Computed values

Calculations on a Vac_Te center in sphalerite-type cadmium(II) telluride (charge 0, atom: Te with 4 Cd at 2.81 to 2.99 Å, 4.5 Å from the defect) with r2SCAN ΔSCF (remark: such values missed their lab check, which had only other elements) yield a Te 3d core-level shift (CLS) referenced to the ideal bulk crystal of -0.23 eV, an initial-state term of ΔEB(Te 3d) (defective minus perfect crystal) of -0.19 eV and a core-hole screening component of the tellurium 3d XPS chemical shift vs. the defect-free crystal of -0.04 eV.
Calculations on the ligand swap between (COD)Pt(CH₃)₂ and GeH₄ in the gas phase, forming (COD)PtH(CH₃) + GeH₃CH₃ (cod: 1,5-cyclooctadiene) with r2SCAN-D4//ωB97X-D3(BJ) (remark: not checked against measurements) yield an enthalpy of the singlet transition state for step 2 of 2 relative to the separated reactants at 298 K of 115.8 kJ/mol.
Calculations on a Zn_Hf center in ordered Hf₀.₅Zr₀.₅O₂ (space group #7) (polar orthorhombic phase, Hf and Zr in alternate (001) planes, charge -1, spin 1/2, about C1 symmetry, nucleus: Hf with 7 O at 2.03 to 2.27 Å, 4.69 Å from the atom with the most spin) with HSE (remark: this charge is never the stable one; the isotropic part lacks core polarization) yield an isotropic component of the ¹⁷⁷Hf hyperfine tensor of 3.19 MHz and a ¹⁷⁷Hf dipolar HFC A_dip (A∥ = A_iso + 2A_dip) of 0.92 MHz.
Calculations on an Al atom (bonded to 5 O at 1.78 to 1.98 Å; bonded to the added O; 1.6 Å into the amorphous Al2O3 from the interface) at an As dangling bond (backed by one Al, one Ga and one In) with added OH (charge 0; 0.6 Å into the In0.5Ga0.5As from the interface) in a stack of Al₂O₃ on arsenic-terminated (001) In₀.₅Ga₀.₅As with HSE06 ΔSCF (remark: atoms' shifts narrowly missed their lab check; one small model of the interface; the alloy is an ordered stand-in; the frozen core made Al's shifts 12% off in test molecules) yield a core-level shift (CLS) of Al 2p from its mean binding energy inside the pristine (defect-free) amorphous Al₂O₃ of 0.12 eV.
Calculations on a surface Ta atom (bonded to H and 10 Ta, and to Si of the adsorbate; 0.1 Å above the adsorbate-free surface's top heavy atom) beside the adsorbed product of the step SiH4 → SiH3* + H* on clean (110) surface of tantalum (surface coverage 0.81 nm⁻²) with PBEsol ΔSCF on r2SCAN+rVV10 geometries (remark: its lab check passed, but had no case like this; the product may have lower forms) yield a Ta 4f7/2 core-level binding energy (CLBE, Fermi-level reference, aligned to one measured peak) of 21.85 eV and a ΔBE(Ta 4f7/2) vs. the substrate peak of 0.28 eV.
With r²SCAN, we obtain for an O atom (neighbours Ga at 1.88 Å (which has 4 O), Ga at 1.96 Å (5 O), Ga at 2.02 Å (5 O); 2.61 Å from the defect) at an O vacancy (charge +2; the missing O was bonded to 1 In and 2 Ga; nearest metals In at 1.8 Å, Ga at 2.2 Å, Ga at 2.5 Å, In at 3.2 Å and Ga at 3.5 Å) in a-InGaZnO (In:Ga:Zn = 1:4:1) (remark: not checked against measurements; a learned potential made the glass; includes a lasting rearrangement of the glass; without the cell's charged background, about 0.2 eV higher per unit of positive charge; with the core hole its sign may differ) an O 1s binding energy shift without final-state effects, relative to the O average in the defect-free film of 0.23 eV and an initial-state contribution to the O 1s binding energy shift, referenced to the same atom with no defect present of 0.57 eV.
With r2SCAN on r2SCAN+rVV10 geometries, we obtain for the reaction Al-O + HCl → Al-Cl + H-O of one molecule with one Al-O bond in Al₂SiO₅ in non-crystalline form (one representative bond of length 1.75 Å between the attacked Al (bound to 4 O) and the departing O (bound to 1 Si and 2 Al, at 116° and 150° to the bond)) (remark: the same calculation in r2SCAN+rVV10 missed its lab check on reaction energies; a learned potential made the glass; other bonds change too; the search is unsure in glasses with a metal; the attacked bond doesn't fully break) a ΔE_rxn (vs. free molecule + empty glass, negative = favourable) of 2.72 eV.
With harmonic transition-state theory on RPBE//rev-vdW-DF2, we obtain for the reaction Si2Cl6* → 2 SiCl3* on Ni-terminated δ-Ni2Si(100) (axes b < a < c) precovered with 22.9 Ni per nm² (in-plane cell area 1.05 nm²) (remark: the path may rise further; only an estimate, as no saddle converged; may be too fast, as any rise to the separated fragments isn't counted; further bonds break past the saddle) a log10 γ at 300 °C, γ = reaction probability per gas-surface collision of -11.5.
With ωB97M-V/SMD//B3LYP-D4, we obtain for the wet-etch reaction in which aqueous F⁻ breaks the Si-Si bond of silicon modeled as a Si(OH)₃-SiH(SiH₃)₂ cluster (3 additional explicit water molecules, 1 M etchant, associative mechanism) (remark: this method missed its lab check; the change with temperature is unreliable) a Gibbs free energy barrier at 80 °C (largest rise from the reactants or any preceding minimum) of 49.6 kJ/mol and a log10 of the pseudo-first-order Eyring rate constant per bond in s⁻¹ at 80 °C and 1 mol/L etchant of 5.5.
With r2SCAN ΔSCF on HSE06 geometries, we obtain for a Si atom (bonded to 2 O at 1.62 to 1.66 Å, 1 N at 1.73 Å and 1 Si at 2.59 Å; 1.3 Å from the defect's centre; 3.3 Å into the amorphous Si2N2O from the interface) at an O vacancy (charge 0; 2.8 Å into the amorphous Si2N2O from the interface) in a stack of (001)Si/Si₂N₂O structure (remark: atoms' shifts narrowly missed their lab check; one small model of the interface; the frozen core made Si's shifts 12% too large in test molecules; includes this model's interface dipole) a binding-energy shift of the Si 2p photoemission line from its mean position in the defect-free Si interior of 2.52 eV.
With rev-vdW-DF2, we obtain for the reaction Rh(C2H4)2(Cp)* → Rh(C2H4)2* + (Cp)* on Rh(211) precovered with 11.2 H per nm² (in-plane cell area 1.78 nm²) (remark: this method missed its lab check on clean surfaces' barriers; no saddle, as the path falls straight to the products) a maximum energy along the proposed reaction path, relative to the gas-phase reactant of -2.06 eV.
With ωB97M-V//ωB97X-D3(BJ), we obtain for the gas-phase adduct of Ti(NH₂)Br₃ with NH₃ preceding protonolysis to Ti(NH₂)₂Br₂ and HBr (spin multiplicity 1) (remark: not checked against measurements) a H_rel (298 K, separated reactants as zero) of -68.2 kJ/mol.